DFT results

Ba₂TiSnO₆ [Amm2, #38], +2.4% [100] uniaxial strain
functional: PBEsol
volume per atom: 13.6 Å3/atom